Computed values

Crystal; System; Theory; Remark; Isotropic ⁶⁹Ga hyperfine coupling a [MHz]; Axial ⁶⁹Ga hyperfine coupling b (A∥ = a + 2b) [MHz]
α-GaN; v_Ga–Mn_Ga pair, charge -3, spin 2, about Cs symmetry, nucleus: Ga with 4 N at 1.93 to 1.96 Å, 3.27 Å from the atom with the most spin, mean of 2 alike; r²SCAN on HSE06 geometries; "may be spin-contaminated; the isotropic part lacks core polarization; in a test radical the isotropic part was over 25% off the all-electron value"; 12.1; 0.66